## amorphous In-Zn oxide (In:Zn = 5:1), O atom (bonded to 3 In and 1 Zn; 3.35 Å from the defect) at an O vacancy (charge +2; the missing O was bonded to 4 In; nearest metals In at 2.1 Å, In at 2.4 Å, In at 2.6 Å, In at 3.1 Å and In at 3.1 Å)
LAK on r2SCAN geometries results
remark: such values missed their lab check; a learned potential made the glass
¹⁷O quadrupole coupling C_Q (eQV_zz/h): -1.62 MHz

## Si$_3$H$_8$ adsorbed on silicon-terminated CoSi$_2$(111) with a precoverage of 3.4 ethylcyclopentadienyl per nm², slab area 1.49 × 10⁻¹⁴ cm² per cell
optB88-vdW//rev-vdW-DF2 results
remark: the same calculation in rev-vdW-DF2 missed its lab check on clean surfaces; the layer has a lower arrangement that the search missed
E$_{ads}$ (negative if bound): -0.63 eV

## cubic Y$_2$O$_3$, Bi$_{Y}$, charge +2, on the Y site with 6 O at 2.28 Å, atom: O with 1 Bi at 2.14 Å and 3 Y at 2.32 to 2.42 Å, 2.1 Å from the defect
HSE06 ΔSCF on r2SCAN geometries results
remark: such values missed their lab check
ΔE$_B$(O 1s) relative to the perfect crystal: 1.25 eV

## MFM capacitor at 0 V (ferroelectric: Pca21 Hf$_{0.5}$Zr$_{0.5}$O$_2$ (111), both electrodes: Pt (111)), 6 cation planes thick, ordered alloy, fcc Pt strained to fit the film, abrupt single-domain model, polarization counted from cubic fluorite, with 1 O removed for each outermost cation at its top interface, polarized away from the top interface
TASK on r2SCAN+rVV10 geometries results
remark: the same calculation in HSE06 missed its lab check
electron SBH at the interface on the tail side of the polarization vector: 1.91 eV
conduction-band offset from the electrode Fermi level (P toward the interface): 2.82 eV
hole Schottky barrier height with polarization pointing away from the interface: 3.45 eV
hole Schottky barrier height with polarization pointing toward the interface: 2.54 eV

## PtAl2 (Fm-3m), Li migration by the vacancy mechanism, on Al's site, paired with a vacancy of Al
optB86b-vdW on r2SCAN geometries results
remark: the same calculation in r2SCAN missed its lab check
activation energy for diffusion with a frozen-in vacancy concentration: 0.89 eV

## cubic BAs (F-43m), C on As's site next to interstitial H, charge 0, C3v symmetry, local vibrational mode: the 9th highest of 9, degenerate, in a phonon gap
r²SCAN results
remark: its lab check passed, but had no case like this
ω$_{harm}$: 423 1/cm
harmonic LVM frequency (defect carbon as ¹³C instead of ¹²C): 417 1/cm
harmonic frequency with ¹⁰B replacing one ¹¹B atom 1.42 Å from the defect's H: 433 1/cm

## MoC (P$\bar{6}$m2), vacancy-assisted rhodium migration, substitutional on the C site, paired with V_C
r²SCAN results
remark: not checked against measurements; the host rearranges differently round the pair and the lone vacancy
solute–vacancy binding energy (positive = attractive): 1.05 eV

## monoclinic Ga$_2$O$_3$, Pb$_{Ga}$, charge 0, spin 1/2, on the Ga site with 6 O at a mean 2.00 Å, about Cs symmetry, nucleus: Ga with 4 O at 1.81 to 1.85 Å, 3.44 Å from the atom with the most spin, mean of 2 alike
PBEsol on HSE06 geometries results
remark: this charge is never the stable one
e²qQ/h for ⁶⁹Ga: 22.2 MHz
N↑ − N↓ in the atom's Voronoi cell: 0.006 electrons

## pristine NiAl(110), recoil ejection of Ni from the surface, outward kick perpendicular to the surface on the Ni atom (4 Ni-Ni plus 6 Ni-Al surface bonds, 0.17 Å below the top atom), 0.92 nm² supercell at 0 K
PBEsol on r2SCAN geometries results
remark: not checked against measurements
neutral Ni removal energy at frozen geometry: 6.77 eV

## α-cristobalite SiO2(101) with 4.9 single silanols per nm², reaction O-Zr(NEtMe)3* + OH → O-Zr(NEtMe)2(NMeCHMe)* + H2O (hydrogen abstraction by a radical; following O-H* + Zr(NEtMe)4 → O-Zr(NEtMe)3* + HNEtMe; the grafted Zr is bonded to one O and one OH of the surface), 1.63 nm² cell
HSE06-D3(BJ)//r2SCAN+rVV10 results
calculated thin-slab band gap with surface states for the starting surface: 4.36 eV
energy of the slab's highest occupied state with respect to vacuum prior to reaction: -5.38 eV
E$_{LUMO}$ − E$_{vac}$ of the slab before reaction: -1.03 eV
calculated energy gap of the reacted thin slab including surface states once any gaseous product has left: 1.98 eV
E$_{HOMO}$ (slab, vs. vacuum, after reaction, any gas product removed): -2.98 eV
vacuum-referenced LUMO level of the slab after the step and desorption of any gaseous product: -1.00 eV

## cubic diamond (C), H$_{i}$–V$_{C}$, net magnetization 1 μB (q = 0), 2 μB (q = -1)
HISS results
remark: may be a broken-symmetry spin state; such values missed their lab check
E$_{rel}$ (q = 0, from the q = -1 geometry): 0.14 eV
electron–phonon coupling strength (Huang–Rhys factor) in charge state 0, from the geometry of charge state -1: 1.6
effective vibrational quantum ħΩ at charge 0 along the generalized coordinate Q between charge states 0 and -1: 85 meV
E$_{rel}$ (q = -1, from the q = 0 geometry): 0.13 eV
electron–phonon coupling strength (Huang–Rhys factor) in charge state -1, from the geometry of charge state 0: 1.5
effective vibrational quantum ħΩ at charge -1 along the generalized coordinate Q between charge states 0 and -1: 84 meV

## monoclinic ZrO$_2$, F$_{i}$–Al$_{Zr}$, charge -1, spin 1/2, about C1 symmetry, nucleus: O with 1 O at 2.07 Å and 3 Zr at 2.09 to 2.18 Å, 2.07 Å from the atom with the most spin
HSE06 results
remark: this charge is never the stable one
Fermi contact hyperfine coupling a$_{iso}$ of ¹⁷O: -54.0 MHz
anisotropic ¹⁷O hyperfine coupling constant b (A∥ = a + 2b): -59.5 MHz
e²qQ/h for ¹⁷O: -3.92 MHz
nuclear quadrupole coupling asymmetry η: 0.31
N↑ − N↓ in the atom's Voronoi cell: 0.354 electrons
site-projected net spin of s character (PAW sphere): 0.009 electrons

## amorphous Ga-Zn oxide (Ga:Zn = 2:1), O atom (neighbours Ga at 1.83 Å (which has 4 O), Ga at 1.93 Å (4 O), Ga at 2.11 Å (5 O); 1.51 Å from the defect) at an O vacancy (charge +2; the missing O was bonded to 3 Ga; nearest metals Ga at 1.9 Å, Ga at 1.9 Å, Ga at 2.1 Å, Ga at 3.2 Å and Zn at 3.5 Å), 1 eV broadening, energy scale calibrated to ZnO's measured peak
r2SCAN with half a core hole results
remark: such values missed their lab check; a learned potential made the glass; includes a lasting rearrangement of the glass
O K-edge absorption onset at a cross section of 0.25 Mb: 532.52 eV
E$_{centroid}$ (O K-edge XAS, 528–548 eV): 538.72 eV
energy of the 1st of 2 peaks in the oxygen K-edge X-ray absorption spectrum: 534.7 eV
absorption peak position E$_{peak}$ at the O K edge (peak 2 of 2): 540.6 eV

## amorphous 5:1:3 indium-gallium-zinc oxide, O atom (bonded to 4 In; 3.76 Å from the defect) at an O vacancy (charge +2; the missing O was bonded to 1 In and 3 Zn; nearest metals Zn at 2.2 Å, In at 2.2 Å, Zn at 2.3 Å, Zn at 2.3 Å and In at 2.8 Å)
LAK on r2SCAN geometries results
remark: such values missed their lab check; a learned potential made the glass
¹⁷O quadrupole coupling C_Q (eQV_zz/h): 2.18 MHz

## Ti on Ni's site in amorphous Ni55W45, mean over sites
r²SCAN results
remark: not checked against measurements; a learned potential made the glass
E$_{sub}$ (vs. bulk Ti and bulk Ni): -0.27 eV

## N-vacancy defect near the interface between Al$_2$SiO$_5$ and GaN(0001), Al$_2$SiO$_5$/GaN interface 1, gallium-polar (0001) orientation of the GaN, 1.5 Å into the GaN
TASK results
remark: one site in one model; a metastable level in HSE06; the defect moves or rebonds away from this site; includes a wider rearrangement of the stack; the same calculation in HSE06 missed its lab check
thermodynamic charge transition level ε(+3/+2) referenced to the GaN valence band maximum: 2.18 eV
thermodynamic charge transition level ε(+2/+1) referenced to the GaN valence band maximum: 2.05 eV